We ran HISS on O vacancy with added N near the amorphous SiO2/amorphous InGaZnO4 interface (within non-crystalline InGaZnO4, 0.8 Å from interface no. 1) (remark: one site in one model; shallow levels aren't counted; the passivant doesn't stay bonded at the defect; includes a wider rearrangement of the stack; its depth differs with its charge) and found that its stable charge with the Fermi level at the VBM of amorphous InGaZnO4 is 4 e and its stable charge with the Fermi level at the CBM of amorphous InGaZnO4 is -1 e.